With HSE06 hybrid DFT, we obtain for trigonal InSbSe (#164) a calculated Eg of 0.4 eV.
With r2SCAN meta-GGA, we obtain for a (111)-oriented orthorhombic ordered TiGe₀.₅Si₁.₅ surface (#20) a surface energy per unit area of 1.7 J/m².
Calculations on a magnesium interstitial defect in orthorhombic AlIn₂N₃ (#36) with r2SCAN meta-GGA yield a relaxation volume of one Mg interstitial of 17.1 Å³ and a change in total magnetization of the cell upon insertion of one Mg atom of 0.00 μB.
With HSE06 hybrid DFT, we obtain for As2SeS2 (P21/c) a calculated minimum vertical gap between the valence and conduction bands of 1.96 eV and a calculated band-gap energy (incl. SOC) of 1.83 eV. When As2SeS2 (amorphous) is measured, the optical gap is 1.79 eV (298 K, glass; edge at 15% transmission, 0.178 cm thick (absorption about 8 cm-1), optical transmission).